Calculated properties

surface reaction CH3C(CH2)O(ads) + O(ads) → CH2C(CH2)O(ads) + OH(ads) on Ru(10-15) / rev-vdW-DF2 (remark: not checked against measurements) / reaction energy E_rxn, non-interacting separate adsorbates 0.06 eV
amorphous SiO2 film surface with an areal OH density of 4.1/nm², reaction O-[C4H12NSi]* + Ta(NMe2)5 → O-Ta(NMe2)4* + [C4H12NSi]NMe2 (Ta(NMe2)5 = pentakis(dimethylamido)tantalum) at a full inhibitor layer of bis(dimethylamino)dimethylsilane (bound by SiMe2(NMe2)2 + H* → SiC4H12N* + C2H7N; 2.1 per nm²), 1.45 nm² cell / r²SCAN+rVV10 (remark: not checked against measurements; one patch of a glass that a learned potential made; the slab has a lower form) / reaction energy before product desorption, relative to the separated reactants 1.08 eV / reaction energy from the separated reactants to the separated products 0.22 eV
the reaction AlH2* + CoCl2* → AlH2Cl* + CoCl* on Al/Co-terminated CoAl(110) / rev-vdW-DF2 (remark: this method puts whole depositions too far uphill; the program warned about an electronic state) / reaction energy E_rxn, non-interacting separate adsorbates -1.03 eV
clean Si(001)-(2×1), reaction AsH3(g) → AsH2* + H* (dissociative adsorption) at neighbouring atoms of two dimers in one row (bare Ge and bare Ge), 2.36 nm² cell / HSE06-D3(BJ)//r²SCAN+rVV10 (remark: not checked against measurements; a state with two lone dangling bonds may have a lower, spin-polarized form) / ΔE_rxn from the separated reactants to the product -1.78 eV